We ran DFT (r2SCAN) on copper impurity atoms dissolved in cubic W (space group Pm-3n) (remark: this method missed its lab check on differences between solutes) and found that its equilibrium activation energy for diffusion by the vacancy mechanism, relative to its most stable site is 6.67 eV. When dissolved Ni in Rh (space group Fm-3m) is calculated with DFT (r2SCAN) (remark: this method missed its lab check on differences between solutes), the equilibrium activation energy for diffusion by the vacancy mechanism, relative to its most stable site is 3.46 eV. We ran PBEsol on r²SCAN geometries on nickel impurity atoms dissolved in hexagonal Re (space group P63/mmc) (remark: the same calculation in r2SCAN missed its lab check on differences between solutes) and found that its equilibrium activation energy for diffusion by the vacancy mechanism, relative to its most stable site is 5.34 eV. When molybdenum impurity atoms dissolved in cubic Cu (space group Fm-3m) is calculated with DFT (r2SCAN) (remark: this method missed its lab check on differences between solutes), the equilibrium activation energy for diffusion by the vacancy mechanism, relative to its most stable site is 1.96 eV.